Formula, Case, Functional, Remark, Result
wurtzite AlN with Y on 16.7% of the cation sites, "(0001) film at +3% biaxial strain, one quasi-random Al40Y8N48 cell", DFT (r2SCAN), not checked against measurements, "κ_⊥ (static, perpendicular to c, fixed strain) 9.79; static k value along c at fixed strain 12.22"
the reaction SiH4* + F* → SiH3* + HF* on Ru/Si-terminated CsCl-type RuSi(110), -, RPBE//rev-vdW-DF2, -, E_a relative to separately adsorbed reactants 1.36 eV
the gas-phase reaction Ta(iPr)Cl4 → TaCl4 + iPr, -, a collision-limit estimate on ωB97M(2)//PBE0-D3(BJ), not checked against measurements, common logarithm of an upper bound on the high-pressure-limit rate constant in s⁻¹ at 200 °C -3.4; common logarithm of an upper bound on the high-pressure-limit rate constant in s⁻¹ at 300 °C 0.6; common logarithm of an upper bound on the high-pressure-limit rate constant in s⁻¹ at 400 °C 3.3
clean TiN(100) slab, "O atom (bonded to C and Si, and to Ti of the surface) of intact adsorbed SiMe3(OEt), surface concentration Γ = 0.86 nm⁻²", r2SCAN on r2SCAN+rVV10 geometries, -, ground-state q_Bader(O) -1.39 e
bare Ru(0001), "tricarbonyl(1,3-cyclohexadiene)ruthenium adsorbed on a full inhibitor layer of butanethiol (bound by BuSH → C4H9S* + ½ H2; 5.7 per nm²), less one molecule per cell,, 1.57 nm² cell, gas at 10 Pa", transition-state theory on rev-vdW-DF2//r2SCAN+rVV10, not checked against measurements; with estimated vibrations, "log10(equilibrium coverage) of the molecularly adsorbed species at 250 °C, as a fraction of sites and with reactions neglected -11.2"
diffusion of the Si self-interstitial along the coincidence interface of B20 CoSi(001) with Ti-terminated TiN(111), "matched at 6:15 surface cells, rotated by 0°, TiN strained by 1.5% and -2.4%", DFT (PBEsol), "the same calculation in r2SCAN missed its lab check; an idealized interface; not relaxed in its magnetic state; the defect's lowest form includes an antisite, and might come apart; the interface was relaxed in a higher electronic state", "excess migration barrier over bulk for the easiest direction 1.15 eV; migration barrier in the easiest direction minus the bulk's, plus the segregation energy -3.50 eV"
regular Si-O bond near the interface of orthorhombic Hf0.5Zr0.5O2(100) on amorphous SiO2, "0.6 Å into the amorphous SiO2 from interface 1, total charge 0, reaction: among the atoms of Si-O + HF, a step that breaks Hf-O, Hf-O, Si-O, Si-F and O-H and forms Hf-O, Hf-O, Si-F, Si-O and O-H", r2SCAN+rVV10, "one path at one site in one model; a more direct path may be much lower; may include a change elsewhere in the stack; more than one step, with one saddle converged; not checked against measurements", forward activation energy 2.10 eV; energy of the transition state relative to the final state 0.13 eV
single gas-phase pair of neutral Mg and Ba atoms, "lowest electronic state found, unrestricted calculation", scalar-relativistic r2SCAN, -, N↑ − N↓ at 0.2 Å separation 2; N↑ − N↓ at 0.25 Å separation 2; N↑ − N↓ at 0.3 Å separation 2; N↑ − N↓ at 0.35 Å separation 2; N↑ − N↓ at 0.4 Å separation 2; N↑ − N↓ at 0.45 Å separation 2